DFT results

Formula & Symmetry & System & Method & Remark & Work function [eV] \\
\hline
La2PdGa10 & I4/mmm & (101) surface, 4.3 Å film & r2SCAN meta-GGA & - & 4.1 \\
(11-20) In2Zn2YLa surface & P-3m1 & 9.3 Å film & r2SCAN meta-GGA & - & 3.7 \\
Zn2ZrSc & - & (010)-oriented film, about 14 Å thick ({110} on the underlying cubic axes), with Y for the outermost Sc & HSE06 hybrid DFT & - & 3.7 \\
(110) L10 RhV surface & - & 3.8 Å film & BEEF-vdW & - & 4.7 \\
Nb7Ir6 & R-3m & (10-11) surface, 8.9 Å film & DFT (PBEsol) & - & 4.5 \\
(11-20) Ni3GeSi surface & P-6m2 & 5.7 Å film & r2SCAN+rVV10 & - & 4.9 \\
(100) Ni4Pd3Pt surface & I4/mmm & 9.4 Å film & r2SCAN+rVV10 & - & 5.0 \\
(11-20) Al6Ag surface & R-3m & 5.7 Å film & DFT (PBEsol) & - & 4.3 \\
(11-20) Au3Ba2 surface & R-3m & 11.9 Å film & r2SCAN+SOC & - & 2.8 \\
(001) Sc3Se2S surface & Immm & 17.1 Å film & HSE06 hybrid DFT & - & 3.0 \\
(110) ZnZr2Y surface & P4mm & 9.3 Å film & DFT (PBEsol) & - & 3.6 \\
(001) Co3FeGe surface & Cmcm & 7.9 Å film & DFT (PBEsol) & - & 4.9 \\
FeZr2Sc & - & (001)-oriented film, about 8 Å thick (on the ordered crystal's own axes), with Co for the outermost Fe & HSE06 hybrid DFT & doubtful & 3.8 \\
Au5Ta & - & (10-10)-oriented film, about 13 Å thick ({11-20} on the underlying hexagonal axes), with Cu for the outermost Au & r2SCAN meta-GGA & - & 4.8 \\
Au2La3As4 & - & (010)-oriented film, about 8 Å thick (on the ordered crystal's own axes), with Bi for the outermost As & HSE06 hybrid DFT & - & 4.3 \\
(100) InZn2Au2 surface & P4/mbm & 11.7 Å film & r2SCAN meta-GGA & - & 4.5 \\
(110) Ga2CuPdBa surface & P4/nmm & 4.4 Å film & DFT-LDA & - & 2.7 \\
HgPt & - & (110)-oriented film, about 8 Å thick & HSE06 hybrid DFT & - & 4.7 \\
(010) InAuPt2La3Mg2 surface & Amm2 & 6.6 Å film & r2SCAN meta-GGA & - & 2.8 \\
(001) Pd2Co surface & Immm & 12.1 Å film & r2SCAN meta-GGA & - & 4.4 \\
(11-20) InMg2N surface & R-3m & 8.0 Å film & optB88-vdW & - & 3.7 \\
(100) Ni2TiHfSi2 surface & Pmn2_1 & 3.7 Å film & DFT (PBEsol) & - & 4.4 \\
(10-10) MoNbSi surface & P-62m & 17.9 Å film & DFT-LDA & - & 4.6 \\
Sr2Ag6Sn & - & (10-10) film, about 10 Å thick (on the ordered crystal's own axes), with Li for the outermost Ag & HSE06 hybrid DFT & - & 2.4 \\